Computed values

formula, symmetry, functional, remark, net magnetization [μB/atom]
Y3InS, "Pnma, #62", r2SCAN+rVV10, the magnetic order is undecided, 0.19
Mg4Zn2As2Te3, "R-3m, #166", r2SCAN+rVV10, -, 0.00
NaSr(BF4)(SO4), Pmmn, HSE06 hybrid DFT, -, 0.00
KCuO2, "Pnma, #62", r2SCAN+U, -, 0.00
CsNi12CuZn9As2, "P4/mmm, #123", r2SCAN meta-GGA, the magnetic order is undecided, 0.02
CsGaS2-mC16, C2/c, r2SCAN meta-GGA, -, 0.00
Ta11Pd, Cmmm, r2SCAN meta-GGA, -, 0.00
CsAgI2, P4/nmm, r2SCAN+rVV10, -, 0.00
Mg7MnGa8Al8O32, "C2, #5", r2SCAN meta-GGA, the magnetic order is undecided, 0.09
Zn9GeS10, "C222_1, #20", r2SCAN meta-GGA, -, 0.00
ScHfSn, "P4/nmm, #129", r2SCAN meta-GGA, -, 0.00
RbInW2O8, "C2/c, #15", r2SCAN meta-GGA, -, 0.00
ordered MgTe0.2Se0.6S0.2, "R-3m, #166", r2SCAN meta-GGA, -, 0.00
orthorhombic BaSi2, "Pnma, #62", r2SCAN meta-GGA, -, 0.00
orthorhombic Ni4Nb2O9, "Pbcn, #60", r2SCAN+U, -, 0.00
Y6NiCuGe4, "P2/c, #13", r2SCAN meta-GGA, -, 0.16